Simulation summary

| crystal | symmetry | method | calculated bandgap energy [eV] |
|---|---|---|---|
| CaYPS | P4/mmm, tetragonal | TPSS | 0.0 |